DFT results

| compound | system | method | remark | P–O distance for the scissile bond (attacked to departing atom) [Å] | P···S separation of the attacked centre and the guest molecule's S [Å] | interatomic distance between the reacting molecule's S and the migrating H [Å] | separation between the departing oxygen and the hydrogen being transferred [Å] |
|---|---|---|---|---|---|---|---|
| B/P co-doped amorphous silica (3 B and 2 P per 14 Si, Si28B6P4O75 supercell) | reaction P-O + H2S → P-SH + H-O of one molecule with one P-O bond, at one 1.59 Å bond picked as typical, with the attacked P bonded to 4 O, and the leaving O to 1 P and 1 Si at an angle of 129° to the bond, with the molecule beside it, before it reacts | r2SCAN+rVV10 | the glass is a bond-switching model | 1.59 | 3.70 | 1.34 | 4.03 |